rMS-RPBEl run on Ti10BC5Si4 (space group P2/m) (remark: doubtful: it includes the strain energy of another functional's geometry) finished: formation energy from the elements = -0.80 eV per atom
PBEsol run on (100) dinickel silicide surface (space group P4/nmm), 15.3 Å film finished: density of states within about 0.2 eV of the Fermi energy = 0.307 states/eV per atom
MACE-MPA-0 (machine-learned potential) run on Sn2Si9C (space group P3m1), phosphorus-for-silicon substitution (site 6 of 9), 1 in 27 finished: energy of substitution = 0.03 eV
r2SCAN run on ilmenite CdSnO3 (space group R-3), Cr substituting for Sn, 1 in 8 finished: a-axis length = 5.437 Å, cell length c = 15.01 Å, average distance from the dopant site to its 6 nearest neighbors = 1.949 Å, ΔV/V (per-atom volumes) = -1.544 %
PBEsol run on YWN3 (space group Pmc2_1), neutral nitrogen vacancy (site 1 of 3), 30-atom cell, from the pure elements finished: defect formation energy = 2.41 eV
HSE06 run on InAl3N2P2 (space group P3m1) finished: density of states within about 0.2 eV of the Fermi energy = 0.069 states/eV per atom
r2SCAN run on Sc3In2Al3N8 (space group P3m1), neutral nitrogen vacancy (next to 3 Al and 1 In), 48-atom cell finished: mean outward relaxation of the nearest neighbours around the defect = 0.036 Å, maximum host-atom displacement Δr_max = 0.408 Å
PBEsol run on (010) Ba2AuCu surface (space group Amm2), 9.1 Å film finished: calculated Eg = 0.00 eV
MS0 run on (100) CaRh2GeP surface (space group I4mm), 6.0 Å film finished: E_vac − EF = 3.95 eV
PET-OMat-S (machine-learned potential) run on (001) Sr8Ca surface (space group I4/mmm), 11.8 Å film finished: specific surface energy = 0.31 J/m2
HSE06 run on Hf2Zr2WC5 (space group R3m), sodium-for-hafnium substitution (site 2 of 2), 1 in 6 finished: energy of substitution = 7.91 eV
LDA run on (010) HfZr2N surface (space group Immm), 4.4 Å film finished: E_vac − EF = 2.97 eV
HSE06 run on (100) In4GaP3As2 surface (space group Imm2), 4.1 Å film finished: VBM depth below vacuum = 5.79 eV
PET-OMAD-S (machine-learned potential) run on Hf2Sn (space group I4/mmm), (001) surface, 19.2 Å film finished: specific surface energy = 2.44 J/m2
HSE06 run on (001) Ta2TiO6 surface (space group P4_2/mnm), 17.8 Å film finished: density of states within about 0.2 eV of the Fermi energy = 0.119 states/eV per atom, spin polarization ratio near the Fermi energy = 99.65 %, max. atomic spin moment ms = 0.800 μB
AM05 run on MnBi2GeS6 (space group R3), neutral manganese on the bismuth site (site 2 of 2), 30-atom cell (remark: not the ground state; doubtful: the moment doesn't fit the electron count, so bands are partly filled on this k-mesh) finished: total spin magnetic moment of the cell = 14.68 μB, max. atomic spin moment ms = 4.075 μB
PBEsol run on LaSO (space group Cmce), (110) surface, 5.4 Å film finished: electron affinity = 1.88 eV
PBEsol run on Hf3Si2, (101) film, about 8 Å thick, with Ta for the outermost Hf finished: density of states within about 0.2 eV of the Fermi energy = 0.723 states/eV per atom
HISS run on Nb3C2 (space group R-3c), neutral niobium self-interstitial, 40-atom cell finished: density of states within about 0.4 eV of the Fermi energy = 0.312 states/eV per atom
rev-vdW-DF2 run on TaMo3Se6Te2 (space group P-6m2) finished: density of states within about 0.4 eV of the Fermi energy = 0.275 states/eV per atom
HSE03 run on (311) PtAg3 surface (space group Pm-3m), 6.0 Å film (remark: doubtful: it includes the strain energy of another functional's geometry) finished: specific surface energy = 1.14 J/m2
optB88-vdW run on GeSi8C (space group R3m), (11-20) surface, 3.7 Å film finished: electron affinity = 4.54 eV
r²SCAN+rVV10 run on SnGe3O8 (space group C2/m), iron-for-germanium substitution (site 2 of 2), 1 in 9 (remark: doubtful: it includes the strain energy of another functional's geometry) finished: energy of substitution = 1.82 eV
r2SCAN run on Co4NiCu (space group R3), neutral C interstitial, 24-atom cell (remark: doubtful) finished: total spin magnetic moment of the cell = 30.71 μB